the reaction Al(acac)Cl2* → AlCl2* + acac* on Al/Co-terminated CoAl(110), acac: acetylacetonate / RPBE//rev-vdW-DF2 / energy of the transition state relative to the gas-phase reactant: 0.97 eV
the reaction MoOCl4* → MoOCl3* + Cl* on Mo(110) precovered with 10.7 Si per nm², 1.12 nm² cell / r2SCAN+rVV10//rev-vdW-DF2 (remark: the same calculation in rev-vdW-DF2 missed its lab check on clean surfaces' barriers) / energy of the transition state relative to the gas-phase reactant: -3.14 eV
reaction Rh(acac)(CO)2* → Rh(acac)(CO)* + CO* on Rh(111) precovered with 10.2 O per nm², 1.57 nm² cell, acac: acetylacetonate / optB88-vdW//rev-vdW-DF2 (remark: the same calculation in rev-vdW-DF2 missed its lab check on clean surfaces' barriers; any barrier to entering the layer is left out; DFT didn't follow the whole path) / energy of the transition state relative to the gas-phase reactant: -0.97 eV
NH3* decomposition to NH2* + H* over Ir(111) in the presence of coadsorbed ethylcyclopentadienyl (EtCp) at 1.2 nm⁻², 1.61 nm² cell / optB88-vdW//rev-vdW-DF2 (remark: the same calculation in rev-vdW-DF2 missed its lab check on clean surfaces' barriers; any barrier to entering the layer is left out) / energy of the transition state relative to the gas-phase reactant: 0.19 eV
step SiI3N(C(CH3)(NCH(CH3)2))(CH(CH3)2)(ad) → SiI2N(C(CH3)(NCH(CH3)2))(CH(CH3)2)(ad) + I(ad) at the Ni-terminated (100) face of δ-phase Ni2Si (axis convention b < a < c) / rev-vdW-DF2 (remark: this method missed its lab check; further bonds break past the saddle) / energy of the transition state relative to the gas-phase reactant: -1.86 eV
NH3* → NH2* + H* on Ru(0001) precovered with 5.9 NH/nm², 1.02 nm² cell / optB88-vdW//rev-vdW-DF2 (remark: the same calculation in rev-vdW-DF2 missed its lab check on clean surfaces' barriers; any barrier to entering the layer is left out) / energy of the transition state relative to the gas-phase reactant: 0.28 eV
MoF6* → MoF5* + F* on Si-terminated tetragonal MoSi2(112) with 16.9 preadsorbed Si atoms/nm², 1.24 nm² cell / RPBE//rev-vdW-DF2 (remark: the layer has a lower arrangement that the search missed; the surface itself rearranges; counts from the reactant's rearranged layer; only an estimate, as no saddle converged; further bonds break past the saddle; the top lies below the separated reactants or products) / energy of the transition state relative to the gas-phase reactant: -1.91 eV
the reaction Ti(CH3)2Cp2* → Ti(CH3)Cp2* + CH3* on Si-terminated C54-TiSi2(111) precovered with 8.8 Si per nm², 1.82 nm² cell / r2SCAN+rVV10//rev-vdW-DF2 (remark: the same calculation in rev-vdW-DF2 missed its lab check on clean surfaces' barriers; the search may have missed a lower arrangement of the layer; the top lies below the separated reactants or products) / energy of the transition state relative to the gas-phase reactant: -0.72 eV / energy of the transition state less that on the clean surface, both relative to the gas: -0.09 eV
*SiCl3N(C(CH3)(NCH3))(CH3) → *SiCl2N(C(CH3)(NCH3))(CH3) + *Cl on CoSi(100) (Co/Si-term.) / optB88-vdW//rev-vdW-DF2 (remark: the same calculation in rev-vdW-DF2 missed its lab check; DFT didn't follow the whole path) / energy of the transition state relative to the gas-phase reactant: -1.13 eV
the reaction Ru(acac)3* → Ru(CH3C(O)CC(CH3)O)(acac)2* + H* on Al-terminated RuAl(100) precovered with 1.2 acac per nm², 1.61 nm² cell, acac: acetylacetonate / optB88-vdW//rev-vdW-DF2 (remark: the same calculation in rev-vdW-DF2 missed its lab check on clean surfaces' barriers; the barrier may be too high, as the path starts above the reactants' lowest state; any barrier to entering the layer is left out) / energy of the transition state relative to the gas-phase reactant: -1.97 eV
the reaction AlH2(CH3)* → AlH(CH3)* + H* on Al/Ir-terminated IrAl(110) / RPBE//rev-vdW-DF2 / energy of the transition state relative to the gas-phase reactant: -3.16 eV
reaction SiI3N(C(CH3)(NCH3))(CH3)* → Me-amd* + SiI3* on Sc/Si-terminated ScSi(010) (axes c < a < b), Me-amd: N,N'-dimethylacetamidinate / optB88-vdW//rev-vdW-DF2 (remark: the same calculation in rev-vdW-DF2 missed its lab check; it probably has a faster way to split; only an estimate, as no saddle converged; a reactant or product has no intact minimum) / energy of the transition state relative to the gas-phase reactant: -1.99 eV
the reaction Cu(P(CH3)3)(acac)* → Cu(P(CH3)3)* + acac* on Al-terminated θ-CuAl2(001), acac: acetylacetonate / rev-vdW-DF2 (remark: this method missed its lab check; the barrier may be too low, as DFT didn't follow the whole path) / energy of the transition state relative to the gas-phase reactant: -3.55 eV
the reaction AlCl2I* → AlClI* + Cl* on Al/Rh-terminated RhAl(110) / r2SCAN+rVV10//rev-vdW-DF2 (remark: the same calculation in rev-vdW-DF2 missed its lab check; the saddle has no imaginary mode on a rigid slab) / energy of the transition state relative to the gas-phase reactant: -2.67 eV
decomposition of adsorbed SiH3OCH(CH2N(CH3)2)(CH3) to adsorbed dmap and adsorbed SiH3 on the Ni/Si-terminated (111) surface of NiSi, dmap: 1-dimethylamino-2-propoxide / RPBE//rev-vdW-DF2 (remark: the path may rise further; it probably has a faster way to split; only an estimate, as no saddle converged) / energy of the transition state relative to the gas-phase reactant: 1.19 eV
the reaction Ni(PF3)4* → Ni(PF3)3* + PF3* on Al/Ni-terminated NiAl(110) precovered with 4.9 Al(CH3) per nm², 1.64 nm² cell / RPBE//rev-vdW-DF2 (remark: any barrier to entering the layer is left out; only an estimate, as no saddle converged) / energy of the transition state relative to the gas-phase reactant: 2.24 eV